Simulation summary

## Cu$_{2}$MgSnTe$_{4}$ (space group I$\bar{4}$2m, tetragonal)
perturbation theory (r2SCAN) results
high-frequency dielectric constant used as input to AMSET: 11.8

## Mg$_{3}$Se$_{2}$S (space group Cc, monoclinic)
perturbation theory (r2SCAN) results
high-frequency dielectric constant used as input to AMSET: 4.1